Task: estimate the transition-state theory on PBEsol with r2SCAN+rVV10's prefactor result for a single Ag adatom on 3% biaxially tensile-strained Cu(110) (remark: not checked against measurements; the prefactor is assumed, and may be tenfold off).
Answer: per-path rate constant for adatom exchange with a surface atom at 25 °C 5300 s⁻¹, per-path rate constant for adatom exchange with a surface atom at 100 °C 270000 s⁻¹, per-path rate constant for adatom exchange with a surface atom at 250 °C 2.3e+07 s⁻¹ and per-path rate constant for adatom exchange with a surface atom at 400 °C 2.8e+08 s⁻¹

Task: estimate the transition-state theory on PBEsol result for a single Co adatom on one layer of pseudomorphic Ru on Ta(110) (remark: not checked against measurements; it's partly embedded in the top layer; functionals disagree on its spin; the clean slab's structure differs between functionals; the added element's arrangement is assumed; the prefactor is assumed, and may be tenfold off).
Answer: per-path rate constant for adatom exchange with a surface atom at 25 °C 120 s⁻¹, per-path rate constant for adatom exchange with a surface atom at 100 °C 21000 s⁻¹, per-path rate constant for adatom exchange with a surface atom at 250 °C 8.5e+06 s⁻¹ and per-path rate constant for adatom exchange with a surface atom at 400 °C 2.5e+08 s⁻¹